{"formula": "trigonal TiSiC2", "sg": "P3m1, no. 156", "xc": "r²SCAN", "harmonic mean of the directional hole effective masses [m₀]": 1.603}
{"formula": "orthorhombic Cu2AlGaO4", "sg": "Imm2, no. 44", "case": "-1% biaxial strain in the (001) plane", "xc": "PET-OMat-S (machine-learned potential)", "atomic volume [Å3/atom]": 11}